Simulation summary

substitutional Zn at the Si site 0.6 Å below the Co/Si-terminated CoSi(100) surface; r2SCAN+rVV10 on rescaled rev-vdW-DF2 geometries (remark: the same calculation in rev-vdW-DF2 missed its lab check on pure metals; the slab may have a lower magnetic state; the clean slab may be magnetic); substitutional energy of Zn at the Si site (μ_Zn and μ_Si from the pure solids): 1.12 eV
Ni in place of one Pd atom in the top plane of the Pd(100) surface; BEEF-vdW on rescaled rev-vdW-DF2 geometries (remark: the same calculation in rev-vdW-DF2 missed its lab check on pure metals; magnetic, but relaxed without spin); substitution energy E_sub (Ni from FM bulk Ni, Pd to bulk Pd): 0.37 eV
Zn_Si in TiSi2(111) (C54 phase, Si termination, depth 4.4 Å), lattice parameters a < b < c; rev-vdW-DF2 (remark: this method missed its lab check on pure metals; the clean surface is partly reconstructed); substitutional energy of Zn at the Si site (μ_Zn and μ_Si from the pure solids): 0.88 eV
Nb in place of one Si atom 4.4 Å below the Si-terminated tetragonal MoSi2(112) surface; rev-vdW-DF2 (remark: this method missed its lab check on pure metals); substitutional energy of Nb at the Si site (μ_Nb and μ_Si from the pure solids): 1.55 eV
Cu in place of one Ir atom 3.8 Å below the Ir(100) surface; rev-vdW-DF2 (remark: this method missed its lab check on pure metals; the real surface reconstructs, unlike this one); substitutional energy of Cu at the Ir site (μ_Cu and μ_Ir from the pure solids): 0.52 eV
one C atom filling a single Al vacancy in the top atomic layer of the Al-terminated (110) facet of Al3Ta, C displaced from the lattice site after relaxation; RPBE on rescaled rev-vdW-DF2 geometries (remark: the same calculation in rev-vdW-DF2 missed its lab check on pure metals); ΔE_sub for C replacing Al, with μ(C) = E(CH4, gas) − 2 E(H2, gas) and μ(Al) = E(solid Al) per atom: 3.79 eV; seg. energy (ref. like site at depth 5.3 Å, negative favors this site): -0.31 eV
N in place of one Ru atom 4.4 Å below the Ru(10-11) surface, N relaxes off the site; rev-vdW-DF2 (remark: this method missed its lab check on pure metals); substitutional impurity formation energy (μ_N set by gaseous NH3 minus 3/2 H2, μ_Ru by bulk solid Ru): 4.07 eV
substitutional F atom in the top layer of W(110), F displaced from the lattice site after relaxation; BEEF-vdW on rescaled rev-vdW-DF2 geometries (remark: the same calculation in rev-vdW-DF2 missed its lab check on pure metals; metastable, as the impurity lies lower away from the site); incorporation energy of F in place of W (F supplied by gaseous HF minus ½ H2, displaced atom going to crystalline W): 0.16 eV; seg. energy (ref. like site at depth 4.4 Å, negative favors this site): -4.74 eV
substitutional Si atom in the top layer of Rh(110); rev-vdW-DF2 (remark: this method missed its lab check on pure metals); substitutional energy of Si at the Rh site (μ_Si and μ_Rh from the pure solids): -2.24 eV; seg. energy (ref. like site at depth 5.2 Å, negative favors this site): -0.92 eV
single Si dopant replacing a host atom 1.4 Å under the Mo(100) surface; BEEF-vdW on rescaled rev-vdW-DF2 geometries (remark: the same calculation in rev-vdW-DF2 missed its lab check on pure metals); substitutional energy of Si at the Mo site (μ_Si and μ_Mo from the pure solids): -0.22 eV; seg. energy (ref. like site at depth 4.6 Å, negative favors this site): -0.13 eV
O_Mo defect 1.5 Å beneath the Si-terminated (110) surface of Mo3Si, O displaced from the lattice site after relaxation; RPBE on rescaled rev-vdW-DF2 geometries (remark: the same calculation in rev-vdW-DF2 missed its lab check on pure metals; metastable, as the impurity lies lower away from the site); energy to replace one molybdenum atom with oxygen, using gaseous H2O minus H2 as the source and solid molybdenum as the sink: 2.18 eV; seg. energy (ref. like site at depth 4.1 Å, negative favors this site): -1.02 eV
Si in place of one Ir atom 0.6 Å below the Si-terminated IrSi(011) surface, axes b < a < c, Si relaxes off the site; BEEF-vdW on rescaled rev-vdW-DF2 geometries (remark: the same calculation in rev-vdW-DF2 missed its lab check on pure metals; metastable, as the impurity lies lower away from the site); substitutional energy of Si at the Ir site (μ_Si and μ_Ir from the pure solids): 1.01 eV
one fluorine atom replacing silicon 4.2 Å into CsCl-type RuSi from the (110) facet terminated by ruthenium and silicon; RPBE on rescaled rev-vdW-DF2 geometries (remark: the same calculation in rev-vdW-DF2 missed its lab check on pure metals); incorporation energy of F in place of Si (F supplied by gaseous HF minus ½ H2, displaced atom going to crystalline Si): 4.05 eV
Ru_Cu defect 1.0 Å beneath the Al-terminated (001) surface of θ-CuAl2; RPBE on rescaled rev-vdW-DF2 geometries (remark: the same calculation in rev-vdW-DF2 missed its lab check on pure metals); substitutional energy of Ru at the Cu site (μ_Ru and μ_Cu from the pure solids): -1.16 eV; seg. energy (ref. like site at depth 3.5 Å, negative favors this site): -0.12 eV
substitutional F at the Sc site 4.9 Å below the Al/Sc-terminated Al3Sc(111) surface, F displaced from the lattice site after relaxation; RPBE on rescaled rev-vdW-DF2 geometries (remark: the same calculation in rev-vdW-DF2 missed its lab check on pure metals); incorporation energy of F in place of Sc (F supplied by gaseous HF minus ½ H2, displaced atom going to crystalline Sc): 2.57 eV
substitutional In at the Si site 2.6 Å below the Si-terminated (011) surface of MnP-type RhSi, c > a > b cell setting; RPBE on rescaled rev-vdW-DF2 geometries (remark: the same calculation in rev-vdW-DF2 missed its lab check on pure metals); substitutional impurity formation energy (μ_In set by gaseous InH3 minus 3/2 H2, μ_Si by bulk solid Si): 0.05 eV; seg. energy (ref. like site at depth 4.2 Å, negative favors this site): -0.38 eV
substitutional P at the Ru site 4.2 Å below the Al/Ru-terminated RuAl(110) surface; BEEF-vdW on rescaled rev-vdW-DF2 geometries (remark: the same calculation in rev-vdW-DF2 missed its lab check on pure metals); substitutional impurity formation energy (μ_P set by gaseous PH3 minus 3/2 H2, μ_Ru by bulk solid Ru): 0.94 eV
one N atom filling a single Al vacancy in the top atomic layer of the Al-terminated (100) facet of NiAl, N displaced from the lattice site after relaxation; RPBE on rescaled rev-vdW-DF2 geometries (remark: the same calculation in rev-vdW-DF2 missed its lab check on pure metals; the clean slab may be magnetic; metastable, as the impurity lies over 1 eV lower away from the site); substitutional impurity formation energy (μ_N set by gaseous NH3 minus 3/2 H2, μ_Al by bulk solid Al): 2.89 eV
Ni_Si in CoSi2(111) (Si termination, depth 4.5 Å); r2SCAN+rVV10 on rescaled rev-vdW-DF2 geometries (remark: the same calculation in rev-vdW-DF2 missed its lab check on pure metals; the thin clean slab is slightly more stable with its upper planes slid); substitution energy E_sub (Ni from FM bulk Ni, Si to bulk Si): 0.89 eV; seg. energy (ref. like site at depth 6.1 Å, negative favors this site): -0.01 eV
substitutional Ag atom in the top layer of Cu(111); RPBE on rescaled rev-vdW-DF2 geometries (remark: the same calculation in rev-vdW-DF2 missed its lab check on pure metals); substitutional energy of Ag at the Cu site (μ_Ag and μ_Cu from the pure solids): -0.04 eV; seg. energy (ref. like site at depth 4.1 Å, negative favors this site): -0.49 eV
Al-terminated γ-TiAl(110) surface with one topmost-layer Al atom replaced by Ga, reference cell for Miller indices: 4 atoms; BEEF-vdW on rescaled rev-vdW-DF2 geometries (remark: the same calculation in rev-vdW-DF2 missed its lab check on pure metals); substitutional impurity formation energy (μ_Ga set by gaseous GaH3 minus 3/2 H2, μ_Al by bulk solid Al): -1.65 eV; seg. energy (ref. like site at depth 5.5 Å, negative favors this site): -0.22 eV
NiSi(111) slab with one Mo atom substituted at the Ni site 0.3 Å below its Ni/Si-terminated surface, axis convention b < a < c, Mo relaxes away from the substitutional site; rev-vdW-DF2 (remark: this method missed its lab check on pure metals); formation energy of substitutional Mo on the Ni site, referenced to solid Mo and ferromagnetic solid Ni: 1.37 eV; seg. energy (ref. like site at depth 4.0 Å, negative favors this site): -0.05 eV
P in place of one N atom 0.8 Å below the N-terminated ε-TaN(10-11) surface; rev-vdW-DF2 (remark: this method missed its lab check on pure metals); substitution energy (P taken from gaseous PH3 minus 3/2 H2, N returned to gaseous NH3 minus 3/2 H2): 0.13 eV; seg. energy (ref. like site at depth 4.8 Å, negative favors this site): -3.00 eV
B in place of one Ni atom 5.2 Å below the ferromagnetic Ni(100) surface; rev-vdW-DF2 (remark: this method missed its lab check on pure metals); reaction energy for substituting B for Ni, consuming BH3(g) and releasing 3/2 H2(g) and ferromagnetic Ni(s): -0.44 eV